Simulation summary

[r2SCAN+D3(BJ)-ATM] monoclinic Sr2ZnO2I2 (No. 12): formation energy from the elements = -2.32 eV/atom
[GGA-PBEsol] BaHN (I4mm): formation energy from the elements = -0.69 eV/atom [measured: BaHN (Fm-3m): formation enthalpy -0.778 eV/atom (298 K)]
[optB88-vdW] tetragonal Ba4MgZn3Ge4 (No. 121): formation energy from the elements = -0.60 eV/atom
[MACE-MPA-0 (machine-learned potential)] tetragonal Y2CoNiB2N2 (No. 115): formation energy from the elements = -1.13 eV/atom
[GGA-PBEsol] orthorhombic InGaAlSb3 (No. 20): formation energy from the elements = -0.10 eV/atom
[MS2] Al2B6N5P3 (P3m1) (remark: doubtful: it includes the strain energy of another functional's geometry): formation energy from the elements = -0.59 eV/atom
[TPSS] AlB2-type vanadium diboride: formation energy from the elements = -0.78 eV/atom [measured: formation enthalpy -203.76 kJ/mol (298 K)]
[GGA-PBEsol] orthorhombic Li3IrO4 (No. 65) (remark: not the ground state): formation energy from the elements = -1.53 eV/atom
[PBEsol+D3(BJ)] CaMg2P2 (P-3m1) (remark: doubtful: it includes the strain energy of another functional's geometry): formation energy from the elements = -0.99 eV/atom
[MACE-MPA-0 (machine-learned potential)] cubic MgLaYAl (No. 216): formation energy from the elements = -0.28 eV/atom
[HSE06 hybrid DFT] ZrVBi (I4/mmm): formation energy from the elements = -0.33 eV/atom
[GGA-PBEsol] tetragonal K2ScBO4 (No. 82): formation energy from the elements = -2.47 eV/atom
[GGA-PBEsol] Ca2MnN2 (C2/m) (remark: not the ground state): formation energy from the elements = -0.86 eV/atom
[AM05] monoclinic MgCdHg2S4 (No. 6) (remark: doubtful: it includes the strain energy of another functional's geometry): formation energy from the elements = -0.54 eV/atom
[GGA-PBEsol] Ti3N4 (R-3m): formation energy from the elements = -1.40 eV/atom
[DFT-LDA] orthorhombic SrYPtGa (No. 38): formation energy from the elements = -0.77 eV/atom
[r2SCAN meta-GGA] orthorhombic La2CdPbO4Br2 (No. 38): formation energy from the elements = -2.42 eV/atom
[PET-OMat-S (machine-learned potential)] Ag4Cu2Ga (I4/mmm): formation energy from the elements = 0.11 eV/atom
[r2SCAN meta-GGA] orthorhombic Ti6CdCu2 (No. 69): formation energy from the elements = -0.07 eV/atom
[DFT-LDA] trigonal TiSnS4 (No. 156) (remark: doubtful: it includes the strain energy of another functional's geometry): formation energy from the elements = -0.94 eV/atom
[PET-OMAD-S (machine-learned potential)] trigonal Li2PbSe2 (No. 164): formation energy from the elements = -0.95 eV/atom
[r2SCAN meta-GGA] cubic BaF2 (Fm-3m): formation energy from the elements = -4.21 eV/atom [measured: formation enthalpy -1207.1 kJ/mol (298 K)]
[GGA-PBEsol] cubic Pt3InC (No. 221): formation energy from the elements = 0.23 eV/atom
[SevenNet-l3i5 (machine-learned potential)] tetragonal Sr2TiGaN (No. 123): formation energy from the elements = -0.49 eV/atom